Simulation summary

Q: What does DFT (r2SCAN) give for amorphous Ge15S58Se27 (remark: a learned potential made the glass)?
A: The dielectric constant κ (static) is 5.86.

Task: estimate the r2SCAN+rVV10 result for Sb–Te–Se–S glass (29 at.% Sb, 23 at.% Te, 30 at.% Se and 18 at.% S) (remark: a learned potential made the glass).
Answer: density 5.072 g/cm³, Young's modulus (Y) 21.0 GPa, average distance between bonded atoms 2.637 Å and formation energy -0.0926 eV atom⁻¹

Q: What does r2SCAN with HSE06's shift give for Ge–As–Te glass (9 at.% Ge, 9 at.% As and 82 at.% Te) (remark: a learned potential made the glass)?
A: The index of refraction (n) for 1550 nm light is 4.677.

Q: What does DFT (r2SCAN) give for SiBGeAlOx glass (Si:B:Ge:Al = 53:25:16:6) (remark: a learned potential made the glass)?
A: The dielectric constant κ (static) is 4.21.

Q: What does r2SCAN with HSE06's shift give for hafnium tantalum oxide glass (Ta/(Hf+Ta) = 0.21) (remark: a learned potential made the glass)?
A: The calculated Tauc gap is 5.08 eV and the index of refraction (n) for 633 nm light is 2.088.

Task: estimate the r2SCAN+rVV10 result for As–Se–S glass (36 at.% As, 57 at.% Se and 7 at.% S) (remark: a learned potential made the glass).
Answer: density 4.230 g/cm³, Young's modulus (Y) 14.9 GPa, mean number of nearest neighbours 2.36, average distance between bonded atoms 2.404 Å and formation energy -0.0263 eV atom⁻¹

Q: What does DFT (r2SCAN) give for Hf-Y-O-N glass (cation ratio Hf:Y = 53:47, N/(N+O) = 0.22) (remark: a learned potential made the glass)?
A: The dielectric constant κ (static) is 21.1.

Task: estimate the r2SCAN with HSE06's shift result for Hf-Al-Ba-O-N glass (cation ratio Hf:Al:Ba = 57:26:17, N/(N+O) = 0.29) (remark: a learned potential made the glass).
Answer: calculated Tauc gap 3.80 eV and index of refraction (n) for 633 nm light 2.096

Q: What does r2SCAN with HSE06's shift give for Zr-Hf-Al-O-N glass (cation ratio Zr:Hf:Al = 69:24:7, N/(N+O) = 0.5) (remark: a learned potential made the glass)?
A: The calculated Tauc gap is 3.21 eV and the index of refraction (n) for 633 nm light is 2.549.

Q: What does r2SCAN+rVV10 give for gallium magnesium oxide glass (Mg/(Ga+Mg) = 0.05) (remark: a learned potential made the glass)?
A: The density is 5.139 g/cm³, the Young's modulus (Y) is 114 GPa, the average cation coordination number is 4.60, the average distance between bonded atoms is 1.902 Å and the formation energy is -2.04 eV atom⁻¹.

Task: estimate the hybrid DFT (HSE06) result for As–Te–Se glass (19 at.% As, 17.8 at.% Te and 63.2 at.% Se) (remark: a learned potential made the glass).
Answer: calculated electronic gap not counting tail states 1.90 eV

Q: What does r2SCAN with HSE06's shift give for SnZnGaOx glass (Sn:Zn:Ga = 41:39:20) (remark: a learned potential made the glass)?
A: The index of refraction (n) for 633 nm light is 2.032.

Task: estimate the r2SCAN with HSE06's shift result for NbTaZrOx glass (Nb:Ta:Zr = 60:21:19) (remark: a learned potential made the glass).
Answer: calculated Tauc gap 4.32 eV and index of refraction (n) for 633 nm light 2.119

Task: estimate the r2SCAN with HSE06's shift result for hafnium titanium oxide glass (Hf0.88Ti0.12O2) (remark: a learned potential made the glass).
Answer: calculated Tauc gap 4.25 eV and index of refraction (n) for 633 nm light 2.153

Q: What does r2SCAN+rVV10 give for amorphous La51Ta49 oxide (remark: a learned potential made the glass)?
A: The density is 7.200 g/cm³, the Young's modulus (Y) is 83.8 GPa, the average cation coordination number is 6.56, the average distance between bonded atoms is 2.278 Å and the formation energy is -3.46 eV atom⁻¹.

Task: estimate the r2SCAN with HSE06's shift result for Ge–As–Te–Se glass (19 at.% Ge, 27 at.% As, 40 at.% Te and 14 at.% Se) (remark: a learned potential made the glass; this method failed a lab check: Tauc gap, between like materials).
Answer: calculated Tauc gap 0.729 eV

Task: estimate the DFT (r2SCAN) result for Si-Al-O-N glass (cation ratio Si:Al = 94:6, N/(N+O) = 0.64) (remark: a learned potential made the glass).
Answer: dielectric constant κ (static) 7.43

Task: estimate the r2SCAN+rVV10 result for SiCaZrOx glass (Si:Ca:Zr = 62:29:9) (remark: a learned potential made the glass).
Answer: density 2.792 g/cm³, Young's modulus (Y) 68.7 GPa, average cation coordination number 4.72, average distance between bonded atoms 1.957 Å and formation energy -3.15 eV atom⁻¹

Task: estimate the r2SCAN with HSE06's shift result for amorphous Ta78Ti22 oxide (remark: a learned potential made the glass).
Answer: calculated Tauc gap 4.32 eV and index of refraction (n) for 633 nm light 2.146

Q: What does r2SCAN+rVV10 give for Sn-doped In2O3 glass (9 cation % Sn) (remark: a learned potential made the glass)?
A: The density is 6.894 g/cm³, the Young's modulus (Y) is 114 GPa, the average cation coordination number is 5.66, the average distance between bonded atoms is 2.152 Å and the formation energy is -1.78 eV atom⁻¹.

Q: What does r2SCAN+rVV10 give for BNaOx glass (B:Na = 65:35) (remark: a learned potential made the glass)?
A: The Young's modulus (Y) is 35.1 GPa, the average distance between bonded atoms is 1.882 Å and the formation energy is -2.45 eV atom⁻¹.

Task: estimate the r2SCAN with HSE06's shift result for Sn–Ge–Sb–Se glass (13 at.% Sn, 5 at.% Ge, 6 at.% Sb and 76 at.% Se) (remark: a learned potential made the glass).
Answer: index of refraction (n) for 1550 nm light 2.853

Task: estimate the r2SCAN with HSE06's shift result for amorphous Ta77La12Al11 oxide (remark: a learned potential made the glass).
Answer: calculated Tauc gap 4.79 eV and index of refraction (n) for 633 nm light 2.023

Q: What does r2SCAN+rVV10 give for LaTaHfOx glass (La:Ta:Hf = 42:31:27) (remark: a learned potential made the glass)?
A: The density is 7.633 g/cm³, the Young's modulus (Y) is 96.9 GPa, the average cation coordination number is 6.58, the average distance between bonded atoms is 2.262 Å and the formation energy is -3.56 eV atom⁻¹.

Q: What does r2SCAN with HSE06's shift give for amorphous Ge45Si10As8Te37 (remark: a learned potential made the glass; this method failed a lab check: Tauc gap, between like materials)?
A: The calculated Tauc gap is 0.413 eV.

Task: estimate the r2SCAN with HSE06's shift result for SiCaOx glass (Si:Ca = 62:38) (remark: a learned potential made the glass).
Answer: calculated Tauc gap 6.49 eV and index of refraction (n) for 633 nm light 1.597

Q: What does r2SCAN with HSE06's shift give for LaHfZrOx glass (La:Hf:Zr = 39:33:28) (remark: a learned potential made the glass)?
A: The calculated Tauc gap is 5.39 eV and the index of refraction (n) for 633 nm light is 2.104.

Q: What does r2SCAN with HSE06's shift give for titanium zirconium oxide glass (Ti0.76Zr0.24O2) (remark: a learned potential made the glass)?
A: The calculated Tauc gap is 4.06 eV and the index of refraction (n) for 633 nm light is 2.376.

Q: What does r2SCAN with HSE06's shift give for Ga–Ge–Se glass (8 at.% Ga, 7 at.% Ge and 85 at.% Se) (remark: a learned potential made the glass)?
A: The index of refraction (n) for 1550 nm light is 2.639.

Task: estimate the DFT (r2SCAN) result for Si-Ca-O-N glass (cation ratio Si:Ca = 52:48, N/(N+O) = 0.1) (remark: a learned potential made the glass).
Answer: dielectric constant κ (static) 9.14

Task: estimate the r2SCAN with HSE06's shift result for Ge–Sb–Te–S glass (9 at.% Ge, 15 at.% Sb, 32 at.% Te and 44 at.% S) (remark: a learned potential made the glass).
Answer: index of refraction (n) for 1550 nm light 3.321

Task: estimate the r2SCAN with HSE06's shift result for amorphous Si47N43O10 at 2.877 g/cm³ (remark: a learned potential made the glass; this method failed a lab check: refractive index).
Answer: index of refraction (n) for 633 nm light 2.325